Calculated properties

With derived from the filling of voids (a learned potential's choice of filling), we obtain for Rb2V(PO4)2 [P-1] (element: Li) a gravimetric capacity when filled with Li of 64 mAh/g. With r²SCAN+U, we obtain for Ge1 Mo1 O10 V2 [P21] a gravimetric capacity when filled with Li of 61 mAh/g. Calculations on Mg1 Mo1 Na1 O6 Sc1 [C2] (element: Li) with r²SCAN yield a gravimetric capacity when filled with Li of 92 mAh/g. With r²SCAN+U, we obtain for Bi2Fe4O9 [Pbam] a gravimetric capacity when filled with Li of 67 mAh/g. Calculations on Fe1 O4 V1 [P-1] (element: Li) with r²SCAN+U yield a gravimetric capacity when filled with Li of 151 mAh/g.